Computed values

binding of C6H6O to [Ge(OH)4] in water to give [Ge(C6H5O)(OH)3(H2O)], ligand, in any protonation state: phenolate
functional: ωB97M-V/SMD//B3LYP-D4 with 12 explicit outer waters plus a DLPNO-CCSD(T) correction found without them
remark: not checked against measurements, and ωB97M-V/SMD's mean absolute error on binding constants is 2.5 log units
base-10 logarithm of the equilibrium constant at 25 °C: -3.9

complexation of aqueous [TeO(OH)2(H2O)] by C2H5NO2 to form [TeO(C2H5NO2)(OH)2] with loss of H2O, ligand, in any protonation state: glycinate
functional: PBE0-D3(BJ)/SMD//B3LYP-D4 with no outer waters
remark: not checked against measurements, and ωB97M-V/SMD's mean absolute error on binding constants is 9.3 log units
base-10 logarithm of the equilibrium constant at 25 °C: 2.8